DFT results

## W–O bond cleavage in WO2(OH)-OWO2OH (a cluster model of WO3) by HCl in aqueous solution, 3 further explicit waters, etchant at 1 mol/L, its parts already together, a path on which the metal first binds the new group
LC-ωPBE-D3(BJ)/SMD//B3LYP-D4 results
remark: this method missed its lab check; includes the metal's uptake of water; the metal may hold too few waters; forms with a further bridge, which can be much lower, were left out
G_rel of the reactant complex (RC) at 25 °C, with the infinitely separated reactants set to zero: -33.3 kJ mol⁻¹
Gibbs free energy change from the separated reactants to the bond-intact intermediate bearing a new non-water ligand on the metal center at 25 °C: -53.1 kJ mol⁻¹
ΔG‡(TS2) with respect to the separated reactants for W–O bond scission at 25 °C: -7.4 kJ mol⁻¹
ΔG(separated reactants → product complex) at 25 °C: -21.7 kJ mol⁻¹

## amorphous form of In2O3, In atom (bonded to 6 O; 3.56 Å from the defect) at an O vacancy (charge +2; the missing O was bonded to 3 In; nearest metals In at 2.0 Å, In at 2.1 Å, In at 2.2 Å, In at 3.4 Å and In at 3.6 Å)
HSE06 on r2SCAN geometries results
remark: such values missed their lab check, which had only other elements; a learned potential made the glass
¹¹⁵In nuclear quadrupole coupling constant (C_Q): -163 MHz

## additional antimony atom in the amorphous Al2O3 matrix, charge +1, Fermi level at mid-gap, mean over cells' lowest sites
r²SCAN results
remark: not checked against measurements; a learned potential made the glass
formation energy with μ_Sb set to the energy of an isolated Sb atom: 0.25 eV

## α-cristobalite SiO2 (101) with silanol number αOH = 4.9 nm⁻² (single silanols), C atom (bonded to 2 N and C; one of 2 alike) of intact adsorbed bis(N,N'-diisopropylacetamidinato)magnesium, coverage 0.61 per nm²
r2SCAN on r2SCAN+rVV10 geometries results
remark: at best metastable, as a reacted form is lower
ground-state Bader charge of C: 1.17 e
atoms-in-molecules (AIM) charge on C with the core vacancy present and its charge counted: -0.20 e
number of electrons gained by the adsorbate on core-hole formation from Bader analysis, which overestimates the charge transfer: 0.09
CLS_max − CLS_min for C 1s over like atoms (initial state): 0.09 eV

## hydrogen-passivated silicon (001) 2×1 surface at −1.5% strain parallel to the surface, neutral S atom on Si's site, 2.29 nm² cell
r2SCAN+rVV10 results
d̄(S–host), third layer, inter-row site: 2.29 Å
mean bond length of S to its host neighbors in the fourth layer, inter-row site: 2.46 Å
average length of the S–host bonds in the fourth atomic layer, directly beneath a dimer row: 2.41 Å
mean bond length ⟨d(S–host)⟩ for S at a site in the 6th atomic layer: 2.44 Å
mean bond length of S to its host neighbors in the ninth layer: 2.44 Å
⟨d(S–host)⟩, top layer, site's H removed: 2.31 Å

## hexacoordinate site on the (100) face of ScF3, ligand transfer F* + HCl → Cl* + HF, which hands Cl to a top Sc atom (originally bonded to 6 F), 1.62 nm² cell
ωB97M-V//r2SCAN+rVV10 results
remark: r2SCAN+rVV10 missed its lab check on barriers; a barrierless path may exist; a higher saddle may lie on the way; a lower path may exist; a more strongly bound state lies off this path
largest cumulative energy rise from any state to a later one on the reaction and desorption pathway: 1.21 eV

## reconstructed F-terminated a-Al2O3 surface, one impact of a neutral 35 eV Ar atom, incident along the normal, on a line that passes 1.32 Å from F 0.7 Å above the top and 1.45 Å from Al 0.5 Å below the top, slab at 0 K, depths below the host's highest atom, negative above it
r2SCAN molecular dynamics results
remark: one trajectory, not a mean; a learned potential made the glass
slab KE at t = 1 fs: 0.00 eV
slab KE at t = 6 fs: 0.00 eV
slab KE at t = 11 fs: 0.03 eV
slab KE at t = 16.1 fs: 0.76 eV
slab KE at t = 21.4 fs: 4.51 eV
slab KE at t = 27.1 fs: 7.31 eV

## amorphous In-Ga-Zn oxide (In:Ga:Zn = 1:3:2), Zn atom (bonded to 4 O; 3.72 Å from the defect) at interstitial H (charge -1; as H on metal; nearest metals Ga at 1.8 Å, In at 1.9 Å, Ga at 3.1 Å, Ga at 3.3 Å and Ga at 3.3 Å)
r²SCAN results
remark: such values missed their lab check; a learned potential made the glass; usually not the lowest form at this charge; includes a lasting rearrangement of the glass
C_Q(⁶⁷Zn): 22.8 MHz
EFG tensor asymmetry: 0.59

## amorphous Ta3N5 network, one Ar atom, at one cell's bottleneck, in a ring of 5 Ta and 5 N atoms, centred 1.78 Å from the nearest atom of the undisturbed glass, closest contact Ar to N 2.44 Å
r2SCAN on r2SCAN+rVV10 geometries results
remark: not checked against measurements; a learned potential made the glass; bonds of the glass change; a lower path may be missing; counted from a lower form of the glass
activation energy for diffusion, from the most stable site to the top of the easiest path through the glass: 4.17 eV

## amorphous Nb2O5 network, reaction Nb-O + CH3OH → Nb-OCH3 + H-O of one molecule with one Nb-O bond, at one 1.83 Å bond picked as typical, with the attacked Nb bonded to 5 O, and the leaving O to 2 Nb at an angle of 136° to the bond
r2SCAN on r2SCAN+rVV10 geometries results
remark: barely checked against measurements; a learned potential made the glass; other bonds change too; probably about 0.2 eV too low, to judge by coupled cluster on molecules; the search is unsure in glasses with a metal; the attacked bond doesn't fully break; includes a lasting rearrangement of the glass; the search may have missed a lower form
transition-state energy relative to the gas-phase molecule and pristine glass: 1.06 eV

## gas-phase dissociative ionization e⁻ + HfI(NMe2)2 → HfI(NMe2) + NMe2⁺ (rearranged) + 2 e⁻
ωB97M-V//ωB97X-D3(BJ) results
remark: not checked against measurements
thermodynamic threshold (T = 0 K): 9.65 eV

## tantalum carbide (TaC) (#225), rhodium diffusion via vacancies, on C's site, paired with a vacancy of C
optB86b-vdW on r2SCAN geometries results
remark: not checked against measurements
impurity–vacancy binding energy (positive if attractive): 0.13 eV

## O dangling bond (backed by one Si) near the interface of SiO2 on 3C-SiC(001), 3.6 Å into the amorphous SiO2 from interface 1
HSE06 results
remark: one site in one model
M_tot (spin) for charge state 0: 1 μ_B
d(O–Si), shortest bond of the O atom, q = 0: 1.654 Å
IAO partial charge on O (charge state 0): -0.49 e
Hirshfeld spin moment of the O atom carrying the most spin, charge state 0: 0.89 μ_B

## Al2Sc (#227), freestanding (111) thin film (t = 2.84 nm), 25 atomic layers, both faces Al-terminated and cut 1.64 Å above the next Sc layer, 300 K, current along [1-21]
PBEsol on rescaled r2SCAN geometries results
remark: not checked against measurements
ballistic Landauer conductance per width: 15.3 G₀/nm
area-normalized ballistic conductance: 0.420 ×10¹⁵ S/m²
ratio of ballistic conductance per cross-sectional area to that of the bulk: 0.768
relative conductivity σ/σ_bulk (constant-τ approximation, same τ for both): 0.633

## P_Ge near the GeO2/Ge(001) interface, 3.6 Å into the Ge from interface 1
TASK results
remark: one site in one model; shallow levels aren't counted
charge state of lowest formation energy with EF at the germanium valence band edge: 1 e
stable charge q with the Fermi energy at the bottom of the Ge conduction band: -1 e

## monoclinic HfO2(001) hydroxylated to 7.6 bridged OH groups/nm², surface Hf atom (bonded to 6 O, and to O of the adsorbate; 1.0 Å below the adsorbate-free surface's top heavy atom) beside the adsorbed product of the step O-Hf(C5H5)(NMe2)2* + H2O → O-Hf(C5H5)(NMe2)(OH)* + HNMe2 (earlier: HfCp(NMe2)3 binds at O-H and loses NMe2 as HNMe2), coverage 0.95 per nm²
HSE06 ΔSCF on r2SCAN+rVV10 geometries results
remark: its lab check passed, but had no case like this; the product may have lower forms; less sure for a transition metal in a compound
binding energy offset of the hafnium 4f7/2 photoemission peak from the substrate's own peak: 0.05 eV

## antipolar orthorhombic (Pbca) HfO2 with Al on 6.25% of the cation sites and V on 6.25% of the cation sites, stress-free, one quasi-random Hf28Al2V2O64 cell
r²SCAN results
remark: not checked against measurements
minimum pseudocubic lattice parameter: 4.957 Å
middle pseudocubic lattice parameter: 5.035 Å
longest edge of the pseudocubic cell: 5.184 Å

## a-InGaZnO (In:Ga:Zn = 2:1:3), O atom (neighbours Zn at 1.83 Å (which has 3 O), Zn at 1.96 Å (4 O), Zn at 2.02 Å (4 O), In at 2.40 Å (6 O); 2.82 Å from the defect) at an O vacancy (charge +2; the missing O was bonded to 1 Ga and 3 Zn; nearest metals Zn at 2.2 Å, Ga at 2.2 Å, Zn at 2.2 Å, Zn at 2.6 Å and Ga at 3.2 Å)
HSE06 on r2SCAN geometries results
remark: such values missed their lab check; a learned potential made the glass; includes a lasting rearrangement of the glass
¹⁷O quadrupolar coupling constant C_Q: 1.80 MHz
EFG tensor asymmetry: 0.15

## aqueous [Ga(C3H2O4)3]³⁻ ion, octahedral, singlet, ligand bound by 6 carboxyl O; ligand, in any protonation state: malonate
B3LYP-D4/C-PCM with 12 explicit outer waters results
mean length of the Ga–O bonds to the ligand's carboxyl donors: 1.981 Å
nHB donated to outer-shell waters: 0.00
number of hydrogen bonds donated to the solute by outer-shell water molecules: 11

## pristine copper (111) substrate, In atom (in C2H6In; bonded to 2 C, and to 3 Cu of the surface) of the adsorbed product of the step InMe3 → InMe2* + Me*, coverage 1.14 per nm²
PBEsol ΔSCF on r2SCAN+rVV10 geometries results
remark: not checked against measurements; the product may have lower forms
work-function-corrected In 3d5/2 core-level shift relative to In bonded to 3 C in gaseous InMe3 (adsorbate-free surface Φ added): -1.88 eV

## single Ti atom adsorbed on V(110)
PBEsol results
shortest distance to an V atom at the most stable adsorption site: 2.08 Å
adatom z coordinate at its ground-state site, with the clean surface's topmost atom at z = 0: 1.75 Å
Bader charge at the preferred adsorption site: 0.35 e
unsigned Hirshfeld spin moment of the adatom in its ground-state adsorption site: 0.00 μ_B

## pristine platinum (111) substrate, C atom (in C2H5Ga; bonded to 2 H, C and Ga) of reacted GaEt3 (split into C2H5Ga (on Pt) and 2 × C2H5 (on Pt)), coverage 0.94 per nm²
PBEsol ΔSCF on r2SCAN+rVV10 geometries results
remark: not checked against measurements; other products may be lower
core-level C 1s binding-energy shift (relative to C bonded to 2 H, C and Ga in gaseous GaEt3, after adding the adsorbate-free surface's work function): 0.03 eV

## SiGe (F-43m) with 6.25% of the Si atoms replaced by Be (1.5×10²¹ cm⁻³), ordered alloy, periodic array of neutral dopants, at the undoped r2SCAN lattice, no spin-orbit coupling
HSE06 on r2SCAN geometries results
remark: not checked against measurements
valence band maximum minus Fermi energy for the pristine crystal with an equal number of holes in the rigid-band picture: 0.672 eV
Fermi-level density of states N(EF) for the same number of holes in rigid host bands: 7.6e+21 per eV per cm³

## Pd2Al3 (#164), freestanding (10-10) thin film (t = 0.44 nm), 4 atomic layers, both faces Al-terminated, 300 K, current along [1-210]
RPBE on rescaled r2SCAN geometries results
remark: not checked against measurements
ballistic Landauer conductance per width: 3.27 G₀/nm
area-normalized ballistic conductance: 0.569 ×10¹⁵ S/m²
ratio of ballistic conductance per cross-sectional area to that of the bulk: 1.04
relative conductivity σ/σ_bulk (constant-τ approximation, same τ for both): 0.747